Simulation summary

MgFe4Ge6 [I-42m] by DFT-r2SCAN -> calculated band gap 0.00 eV